First-principles data

At the MACE-MPA-0 (machine-learned potential) level, Ca3PtO4 (I4/mmm, no. 139) shows an average volume per atom of 14 A^3/atom.